Simulation summary

| Formula | Symmetry | System | Theory | Remark | Result |
|---|---|---|---|---|---|
| In2Ga4Te3S3 | #8 | two-dimensional structure, number of layers: 2 | HSE06+D3(BJ) | doubtful | electron affinity χ 4.3 eV |
| MgHfPt14 | #123 | neutral Pt vacancy (site 5 of 5), supercell size: 32 atoms | r2SCAN+SOC | - | density of states within about 0.4 eV of the Fermi energy 0.933 states/eV per atom |
| In2SeS | Pmn21 | sheet, 3 layers | r2SCAN+D3(BJ) | - | ionization potential (IP) 6.0 eV |
| TaCu3Zn2 | #123 | neutral H in an interstitial position, supercell size: 24 atoms | r2SCAN meta-GGA | - | largest displacement of a host atom 0.090 angstrom |
| Ta7WC4 | #6 | Mo dopant on a Ta site (site 5 of 7), 1 out of 14 | HSE12s | - | density of states within about 0.4 eV of the Fermi energy 0.290 states/eV per atom |
| Fe3Co5Pt | Imm2 | - | PET-OMat-S (machine-learned potential) | - | ΔHf 0.0 eV per atom |
| ZnTiO3 | Cmc21 | (010) surface, 6.8 Å film | HISS | - | electron affinity χ 3.2 eV |
| gasparite-(La) (lanthanum arsenate) | - | Ge dopant on an As site, 1 out of 4 | DFT (PBEsol) | doubtful: two programs disagree under PBEsol | substitution energy E_sub 1.4 eV |
| ordered Ge0.5Si4.5C | #25 | - | HSE06 hybrid DFT | - | density of states within about 0.4 eV of the Fermi energy 0.020 states/eV per atom |
| ScIn2Ga3N6 | #8 | neutral In-on-Ga antisite (site 1 of 3), 36-atom supercell, referenced to the pure elements | mBEEF | doubtful: it includes the strain energy of another functional's geometry | formation energy E_f 1.2 eV |
| TiCuSb | #139 | (001) surface plane, t_film = 6.7 Å | vdW-DF2 | - | density of states within about 0.2 eV of the Fermi energy 1.019 states/eV per atom |
| SrLaCuSe3 | P-1 | - | DFT (PBEsol) | doubtful: it relaxed to a cell whose proportions differ from the given one's by over 8% | calculated widest band gap in the vicinity of the Fermi level 0.582 eV; calculated occupied-unoccupied gap 0.582 eV |
| BaZn | #221 | - | vdW-DF-cx | - | density of states within about 0.2 eV of the Fermi energy 0.691 states/eV per atom; Fermi velocity averaged over the Fermi surface 6.605 10⁵ m/s |
| MoFe2Pt3 | #123 | (110) surface plane, t_film = 7.6 Å | MS-B86bl | doubtful: it includes the strain energy of another functional's geometry | surface energy per unit area 2.5 J m-2 |
| Au2Cu | #139 | - | AM05 | - | density of states within about 0.2 eV of the Fermi energy 0.264 states/eV per atom; Fermi velocity averaged over the Fermi surface 10.78 10⁵ m/s |
| Al3B2P5 | #160 | neutral B vacancy (site 2 of 2), supercell size: 30 atoms | vdW-DF-C09 | doubtful: the moment doesn't fit the electron count, so bands are partly filled on this k-mesh | net spin magnetic moment per cell 0.840 μ_B; largest on-site spin moment 0.174 μ_B |
| Ca2RuZn6 | P-3m1 | (0001) surface, 11.6 Å film | PET-OMAD-S (machine-learned potential) | - | surface energy per unit area 0.9 J m-2 |
| BaCa3Sr2Fe2O12 | #81 | - | MS-PBEl | doubtful | density of states within about 0.4 eV of the Fermi energy 0.180 states/eV per atom; electron spin polarization in an energy window around EF -92.42 % |
| Fr3OI | P63/mmc | (10-10) surface, 7.0 Å film | r2SCAN meta-GGA | - | surface energy per unit area 0.1 J m-2 |
| Si5CGe4 | #82 | neutral Si-on-Ge antisite, supercell size: 40 atoms | HSE06 hybrid DFT | - | calculated widest band gap in the vicinity of the Fermi level 1.138 eV; calculated occupied-unoccupied gap 1.138 eV |
| ordered Ge0.2Si0.8 | #141 | (001) surface plane, hydrogen-terminated film, 13.7 Å thick | HSE06 hybrid DFT | - | electron affinity χ 3.7 eV |
| VW | #129 | - | r2SCAN+SOC | - | density of states within about 0.2 eV of the Fermi energy 0.868 states/eV per atom; Fermi velocity averaged over the Fermi surface 4.866 10⁵ m/s |
| lead metastannate | #148 | Bi dopant on a Sn site, 1 out of 8 | r2SCAN+rVV10 | - | substitution energy E_sub 3.3 eV |
| IrZnGa | #189 | - | r2SCAN+SOC | - | density of states within about 0.4 eV of the Fermi energy 0.363 states/eV per atom |
| barium nickelate | #186 | Hf dopant on a Ba site, 1 out of 6 | HSE06 hybrid DFT | - | calculated widest band gap in the vicinity of the Fermi level 2.192 eV; calculated occupied-unoccupied gap 0.141 eV; net spin magnetic moment per cell 2 μ_B; largest on-site spin moment 0.805 μ_B |
| CdHgTe2 | I-42d | - | HSE06 hybrid DFT | - | calculated smallest direct gap 0.690 eV |
| In7Te10 | #155 | Ga dopant on an In site (site 3 of 3), 1 out of 14 | DFT (PBEsol) | - | a-axis length 14.79 angstrom; length of lattice vector c 18.84 angstrom; average distance from the impurity site to the 4 nearest atoms 2.644 angstrom; per-atom volume change ΔV/V0 -1.047 % |
| Rb4Fe2S5 | #2 | - | WC | not the ground state | density of states within about 0.4 eV of the Fermi energy 0.425 states/eV per atom; electron spin polarization in an energy window around EF 27.82 %; largest on-site spin moment 3.019 μ_B |
| Nb5Al3 | #140 | - | r2SCAN+D3(BJ)-ATM | - | volume per atom 17 A^3/atom |
| Ti3Mo2Ni | #123 | - | OFR2 | - | density of states within about 0.4 eV of the Fermi energy 1.100 states/eV per atom |
| FePt8 | #139 | (100) surface plane, t_film = 8.3 Å | MEAM (force field) | - | surface energy per unit area 2.4 J m-2 |
| TaIrSi | #62 | Zr dopant on a Ta site, 1 out of 8 | HSE06 hybrid DFT | - | density of states within about 0.4 eV of the Fermi energy 0.222 states/eV per atom |